Crystal	Space group	Method	Result
LiLu₂O₂N	P3̄m1	r2SCAN	theoretical density 9.19 g cm⁻³; ΔE vs. competing phases 55 meV per atom; crystal binding energy relative to isolated atoms 6.21 eV per atom
Zr6TcSb2	P-62m	r2SCAN	total magnetic moment per atom 0.06 Bohr magnetons per atom
Nb₃O₂Cl₅	Pnnm	r2SCAN+rVV10	formation energy -2.01 eV per atom
HfIrSi	P-62m	PBEsol	total magnetic moment per atom 0.00 Bohr magnetons per atom
RbWCl6	R-3	HSE06	calculated VBM–CBM gap 1.23 eV
Y₆Cu₃I₂₅	Cm	r2SCAN+rVV10	total magnetic moment per atom 0.00 Bohr magnetons per atom
Mg₄Cd₂In₂Te	I4/mmm	PBE	volume 23.9 Å³ per atom
U₃Os₃Sb₄	I4̄2d	r2SCAN	volume 22.6 Å³ per atom